DFT results

the gas-phase ion-pair formation e⁻ + (SiMe2OMe)2O → CH3OSi(CH3)2OSi(CH3)2OCH2⁺ (rearranged) + H⁻ + e⁻ (parent molecule: 1,3-dimethoxytetramethyldisiloxane) was studied in r²SCAN-D4//ωB97X-D3(BJ) (remark: not checked against measurements), where its thermodynamic threshold (T = 0 K) equals 9.04 eV.
Within r²SCAN+rVV10, the reaction Si-CH3 + HCl → Si-Cl + CH4 of one molecule with one Si-CH3 bond in organosilicate glass (SiCOH) with one methyl group to each Si (modelled as Si22C22O33H66) (at one 1.84 Å bond picked for a low transition state, with the attacked Si bonded to 3 O and 1 C, and the leaving C to 3 H and 1 Si at angles of 111°, 111° and 112° to the bond, at the transition state) (remark: the glass is a bond-switching model) is found to have an imaginary wavenumber ν̃‡ with the spectator glass atoms fixed of 155 cm^-1, a Si(attacked)–C(leaving) distance of 2.23 Å, a d(Si–Cl) between the attacked atom and the Cl from the molecule of 2.71 Å, a distance between the Cl of the molecule and the transferred H of 1.95 Å and a d(C_leaving–H_transferred) of 1.18 Å.
Within optB88-vdW//r²SCAN+rVV10, the reaction HfCp(NMe2)3 → Hf(C5H5)(NMe2)2* + NMe2* (HfCp(NMe2)3 = (cyclopentadienyl)tris(dimethylamido)hafnium) at a full inhibitor layer of hexanethiol (bound by HexSH → C6H13S* + ½ H2; 6.1 per nm²), less one molecule per cell, on clean W(110) (surface cell area 1.48 nm²) (remark: not checked against measurements; from a constrained structure, not a true saddle; the inhibitors move aside, over an unknown barrier; the reference layer relaxed to a lower form) is found to have a ΔE‡ relative to the separated reactants of 8.70 eV, a barrier height measured from the adsorbed state of 9.74 eV and a change in transition-state energy due to the inhibitor (inhibited − uninhibited, most favorable site on each) of 10.94 eV.
Within DFT (r2SCAN), a Zn atom (bonded to 5 O; to 4 O without the defect; 2.61 Å from the defect) at interstitial H (charge -1; as a hydroxyl; nearest metals Ga at 2.4 Å, Zn at 2.5 Å, Zn at 2.6 Å, In at 2.7 Å and In at 2.8 Å) in a-InGaZnO₄ cooled at a rate of 3 × 10¹² K/s (remark: such values missed their lab check; a learned potential made the glass; metals trap two of the electrons, and in HSE06 such forms are almost never as stable as charge +1; includes a lasting rearrangement of the glass) is found to have a nuclear quadrupole coupling constant C_Q of ⁶⁷Zn of 23.3 MHz and an asymmetry η_Q of the quadrupole coupling tensor of 0.47.
Within PBE0-D3(BJ)//ωB97X-D3(BJ), the gas-phase dissociative ionization e⁻ + CoFCl2 → CoCl2 + F⁺ + 2 e⁻ (remark: not checked against measurements) is found to have a thermodynamic threshold (T = 0 K) of 20.28 eV.
A freestanding 0.96-nm-diameter nanowire oriented along the [0001] direction of molybdenum phosphide (MoP) [P6̄m2] (16 atoms per unit cell, composition Mo₈P₈, T = 300 K, transport along the wire axis) was studied in DFT (r2SCAN) (remark: not checked against measurements; magnetic here, unlike the bulk, perhaps spuriously; functionals differ widely on its moments), where its ballistic conductance for a Fermi level shift of -0.2 eV equals 5.51 G₀, its ballistic conductance for a Fermi level shift of -0.1 eV equals 4.56 G₀, its ballistic conductance for a Fermi level shift of +0.1 eV equals 4.19 G₀ and its ballistic conductance for a Fermi level shift of +0.2 eV equals 4.71 G₀.
Within LAK + Boltzmann transport, CsCl-type RuAl(110) carrying a lone Ti adsorbate in every surface cell (A = 101 Å² per surface cell) (remark: the same calculation in r2SCAN missed its lab check on pure metals) is found to have a fraction of drift momentum lost in surface scattering, 1 - p (0 if specular) of 0.599, an excess resistivity × film thickness per surface, thick-film limit, mean over current directions of 6.56 μΩ cm nm, a thickness-normalised excess resistivity Δρ·d for one surface of a thick film, current in the [001] direction of 2.17 μΩ cm nm, a thickness-normalised excess resistivity Δρ·d for one surface of a thick film, current in the [11̄0] direction of 10.97 μΩ cm nm, a diffuse scattering cross-section per defect, σ_diff of 19.2 Å² and a ρt (defective) − ρt (clean), scaled to an areal defect density of 1 nm⁻² of 2.11 μΩ cm nm.
Within hybrid DFT (HSE06), one F atom replacing one O atom in amorphous In-Ga-Zn oxide (In:Ga:Zn atomic ratio 2:3:1) (averaged over 3 sites where the replaced O was coordinated by 2 In and 2 Ga) (remark: a learned potential made the glass; not checked against measurements) is found to have a ΔE_rxn of O vacancy filling (½F₂ reference, charge 0 → +1, E_F = E_C, negative when favored) of -4.46 eV and a ΔE_rxn of O vacancy filling (½F₂ reference, charge +2 → +1, E_F = E_C, negative when favored) of -4.69 eV.
vacancy-compensated Ba-doped Pca2₁ ZrO₂, Ba on 3.12% of cation sites and vacancies on 1.56% of O sites ((001) thin film, in-plane biaxial strain +2%, one Zr₃₁BaO₆₃ quasirandom supercell, homogeneous ferroelectric switching along the Pbcm path in which O²⁻ penetrates the cation planes) was studied in DFT (LDA) (remark: the same calculation in r2SCAN+rVV10 missed its lab check; real films switch at far lower fields), where its intrinsic coercive field from the maximum slope of the switching path, forward equals 14.2 MV/cm and its intrinsic coercive field for backward switching, from the steepest slope of the energy path equals 14.1 MV/cm.
Within rev-vdW-DF2, CHNH/NiSi(111) with mixed Ni/Si termination is found to have a Bader charge on the adsorbate (net) of -1.80 e, a ΔΦ_ads at an area of 1.16 nm² per adsorbate of -0.40 eV and a maximum harmonic vibrational wavenumber of the adsorbate of 3370 cm^-1.
A C atom (in a molecule with no bond to the surface; bonded to 3 H and C; one of 3 alike) of intact adsorbed dicobalt hexacarbonyl tert-butylacetylene on amorphous SiO₂ bearing 4.1 OH groups per square nanometer (adsorbed at a surface density of 0.69 × 10¹⁴ per cm²) was studied in r²SCAN ΔSCF on r²SCAN+rVV10 geometries (remark: not checked against measurements; one small patch, and a learned potential made the glass; the surface is metastable, as it has a lower form), where its core-level C 1s binding-energy shift (relative to C bonded to 3 H and C in gaseous CCTBA) equals -1.20 eV, its initial-state part of the C 1s shift (relative to C bonded to 3 H and C in gaseous CCTBA) equals -0.35 eV and its final-state (screening) part of the C 1s shift (relative to C bonded to 3 H and C in gaseous CCTBA) equals -0.85 eV.
Within DFT (r2SCAN), iridium (Ir) [Fm3̄m] (relaxed [111] tensile loading at a fixed hydrostatic pressure of 4 GPa, with the pressurized crystal as the stress and strain reference) (remark: past the first instability in r2SCAN) is found to have a ΔV/V_0 at 10% tensile strain of 6.6 %, a ΔV/V_0 at 12.5% tensile strain of 8.3 %, a ΔV/V_0 at 15% tensile strain of 9.9 %, a ΔV/V_0 at 17.5% tensile strain of 11.6 %, a ΔV/V_0 at 20% tensile strain of 13.2 % and a ΔV/V_0 at 22.5% tensile strain of 14.9 %.
As on Si's site next to interstitial C in diamond cubic Si [Fd-3m] (charge 0, spin 1/2, about Cs symmetry, nucleus: Si with 4 Si at 2.32 to 2.36 Å, 3.32 Å from the atom with the most spin, mean of 2 alike) was studied in PBEsol on HSE06 geometries (remark: sensitive to the k-mesh; the isotropic part lacks core polarization), where its isotropic part of the ²⁹Si hyperfine tensor equals -20.9 MHz and its anisotropic part b of the silicon-29 hyperfine interaction (where A∥ = a + 2b) equals -4.39 MHz.
Within RPBE//rev-vdW-DF2, the reaction RuCp2(g) + CH3CH2OH(g) → Ru(s) + 2 CpH(g) + CH3CHO(g) (remark: this method missed its lab check, putting depositions too far uphill) is found to have a reaction energy (electronic) of 0.78 eV, a reaction free energy at 200 °C with each gas at 1 bar of -0.31 eV, a reaction free energy at 300 °C with each gas at 1 bar of -0.51 eV and a reaction free energy at 400 °C with each gas at 1 bar of -0.70 eV.
Within r²SCAN+rVV10, a free-standing (110) slab of tetragonal (P42/nmc) HfO₂ with 6 cation layers (top and bottom surfaces each with 4 H₂O added per 26 Å², Miller indices of the 3.6 × 3.6 × 5.2 Å cell) (remark: not checked against measurements) is found to have an interlayer spacing between cation layers 1 and 2 (numbered from the surface, averaged over both faces) of 2.522 Å, an interlayer spacing between cation layers 2 and 3 (numbered from the surface, averaged over both faces) of 2.514 Å and an interlayer spacing between cation layers 3 and 4 (numbered from the surface, averaged over both faces) of 2.524 Å.
The reaction C2H5* + H* → C2H6(g) (recombinative desorption) at two bonded surface atoms (Al-C2H5 and N-H) on otherwise clean AlN(10-10) (1.23 nm² cell) was studied in transition-state theory on HSE06-D3(BJ)//r²SCAN+rVV10 (remark: r2SCAN+rVV10 missed its lab check on barriers), where its log10 k (k in s⁻¹) at 1100 °C equals 6.7, its log10 k (k in s⁻¹) at 1350 °C equals 7.7 and its log10 k (k in s⁻¹) at 1600 °C equals 8.5.